Formula & Symmetry & Functional & Result \\
\hline
Rh2ZnNa2O6 & #12 & r2SCAN meta-GGA & electron DOS mass mde 6.2 m₀; effective conduction band density of states (300 K) 3.8e+20 per cm³; gap to the next-higher conduction band in the same spin channel 0.01 eV; exchange splitting between the conduction band minima of the two spin channels 1.93 eV; hole mass 2.0 m₀; hole DOS effective mass 1.5 m₀ \\
FrAmBr6 & R-3m & r2SCAN+rVV10 & electron DOS mass mde 2.8 m₀; effective conduction band density of states (300 K) 1.2e+20 per cm³; gap to the next-higher conduction band in the same spin channel 0.09 eV; hole mass 1.6 m₀; hole DOS effective mass 2.0 m₀; 300 K effective density of valence-band states NV 7.2e+19 per cm³ \\
Bi3Mg2Sb3O14 & R-3m & r2SCAN meta-GGA & electron DOS mass mde 0.96 m₀; effective conduction band density of states (300 K) 2.3e+19 per cm³; energy separation between the two lowest conduction bands 0.29 eV; hole mass 4.6 m₀; hole DOS effective mass 8.4 m₀; 300 K effective density of valence-band states NV 6.1e+20 per cm³ \\
Pu2CeRb3O9 & #8 & r2SCAN meta-GGA & electron DOS mass mde 7.7 m₀; effective conduction band density of states (300 K) 5.4e+20 per cm³; gap to the next-higher conduction band in the same spin channel 0.16 eV; exchange splitting between the conduction band minima of the two spin channels 0.55 eV; hole mass 5.8 m₀; hole DOS effective mass 7.8 m₀ \\
AgBSe2 & #33 & r2SCAN meta-GGA & electron DOS mass mde 0.17 m₀; effective conduction band density of states (300 K) 1.8e+18 per cm³; energy separation between the two lowest conduction bands 0.38 eV; hole mass 0.48 m₀; hole DOS effective mass 0.75 m₀; 300 K effective density of valence-band states NV 1.6e+19 per cm³ \\
SnPtO4 & #109 & r2SCAN meta-GGA & electron DOS mass mde 0.79 m₀; effective conduction band density of states (300 K) 1.8e+19 per cm³; energy separation between the two lowest conduction bands 0.00 eV; hole mass 2.8 m₀; hole DOS effective mass 4.3 m₀; 300 K effective density of valence-band states NV 2.3e+20 per cm³ \\
La(CN2)F & Cmcm & r2SCAN meta-GGA & electron DOS mass mde 0.96 m₀; effective conduction band density of states (300 K) 2.4e+19 per cm³; energy separation between the two lowest conduction bands 0.72 eV; hole mass 0.89 m₀; hole DOS effective mass 1.0 m₀; 300 K effective density of valence-band states NV 2.6e+19 per cm³ \\
C15H22O2 & C2 & r2SCAN+rVV10 & electron DOS mass mde 7.3 m₀; effective conduction band density of states (300 K) 5e+20 per cm³; energy separation between the two lowest conduction bands 0.11 eV; hole DOS effective mass 20 m₀; 300 K effective density of valence-band states NV 2.3e+21 per cm³; E(VB) − E(VB−1) 0.00 eV \\